Within HSE06 on r2SCAN geometries, an O atom (bonded to 1 In and 2 Zn; to 2 In and 2 Zn without the defect; 2.23 Å from the defect) at an O vacancy (charge 0; the missing O was bonded to 2 In and 2 Zn; nearest metals Zn at 2.1 Å, Zn at 2.2 Å, In at 2.3 Å, In at 2.6 Å and Zn at 3.3 Å) in amorphous InZnO_x (In/Zn = 1/2) (remark: such values missed their lab check; a learned potential made the glass) is found to have a ¹⁷O quadrupole coupling constant (C_Q) of -4.53 MHz.
Within HSE06 on r2SCAN geometries, an O atom (bonded to 1 Ga and 2 Zn at 1.82 to 1.89 Å) in amorphous GaZnO_x (Ga/Zn = 1/5) (pristine structure from quench run 6) (remark: such values missed their lab check; a learned potential made the glass) is found to have a ¹⁷O quadrupole coupling constant (C_Q) of 3.56 MHz.
An O atom (bonded to 1 Ga and 2 Zn at 1.82 to 1.94 Å) in amorphous GaZnO_x (Ga/Zn = 2/1) (pristine structure from quench run 3) was studied in HSE06 on r2SCAN geometries (remark: such values missed their lab check; a learned potential made the glass), where its ¹⁷O quadrupole coupling constant (C_Q) equals 4.30 MHz.
Within DFT-r2SCAN, an O atom (neighbours Ga at 1.89 Å (which has 4 O), In at 2.22 Å (6 O), Zn at 2.25 Å (5 O), In at 2.46 Å (6 O), In at 2.54 Å (4 O); 3.01 Å from the defect) at an O vacancy (charge 0; the missing O was bonded to 1 In, 1 Ga and 1 Zn; nearest metals In at 1.8 Å, Ga at 2.5 Å, Zn at 2.6 Å, Zn at 2.7 Å and In at 3.3 Å) in amorphous In-Ga-Zn oxide (In:Ga:Zn = 3:2:1) (remark: such values missed their lab check; a learned potential made the glass; it may ionize in a larger cell) is found to have a ¹⁷O quadrupole coupling constant (C_Q) of 3.59 MHz and a quadrupolar asymmetry parameter η_Q of 0.20.
Within DFT-r2SCAN, an O atom (bonded to 3 In at 2.07 to 2.09 Å) in amorphous InGaO_x (In/Ga = 2/1) (pristine structure from quench run 6) (remark: such values missed their lab check; a learned potential made the glass) is found to have a ¹⁷O quadrupole coupling constant (C_Q) of 4.46 MHz and a quadrupolar asymmetry parameter η_Q of 0.52.
Within HSE06 on r2SCAN geometries, an O atom (bonded to 2 Ga and 1 Zn; 3.56 Å from the defect) at an O vacancy holding one H (charge +1; as H on metal; the missing O was bonded to 1 Ga and 3 Zn; nearest metals Zn at 1.9 Å, Zn at 1.9 Å, Ga at 2.4 Å, Zn at 3.0 Å and Ga at 3.4 Å) in amorphous oxide with a metal composition of In:Ga:Zn = 1:3:2 (remark: such values missed their lab check; a learned potential made the glass) is found to have a ¹⁷O quadrupole coupling constant (C_Q) of -4.42 MHz.
An O atom (bonded to 1 Ga and 2 Zn at 1.81 to 1.92 Å) in amorphous GaZnO_x (Ga/Zn = 1/2) (pristine structure from quench run 7) was studied in DFT-r2SCAN (remark: such values missed their lab check; a learned potential made the glass), where its ¹⁷O quadrupole coupling constant (C_Q) equals 4.37 MHz and its quadrupolar asymmetry parameter η_Q equals 0.29.
Within DFT-r2SCAN, an O atom (bonded to 3 In; 2.82 Å from the defect) at an O vacancy holding one H (charge +1; as H on metal; the missing O was bonded to 4 In; nearest metals In at 2.0 Å, In at 2.2 Å, In at 2.4 Å, In at 2.6 Å and In at 3.3 Å) in amorphous In-Ga oxide (In:Ga = 3:1) (remark: such values missed their lab check; a learned potential made the glass) is found to have a ¹⁷O quadrupole coupling constant (C_Q) of 5.40 MHz and a quadrupolar asymmetry parameter η_Q of 0.15.